Computed values

Compound  Case  Method  Remark  Nearest-neighbor distance from the molecule's H to surface Ru [Å]  Ru height of the precursor above the pristine layer's top heavy atom [Å]  net Bader charge on the adsorbed molecule [e]
bare Ru(0001)  tricarbonyl(trimethylenemethane)ruthenium adsorbed on a full inhibitor layer of thiophene (bound by thiophene → C4H4S*; 2.5 per nm²), less one molecule per cell,, 1.57 nm² cell  r²SCAN+rVV10  it binds more strongly between the inhibitors  2.56  2.9  -0.04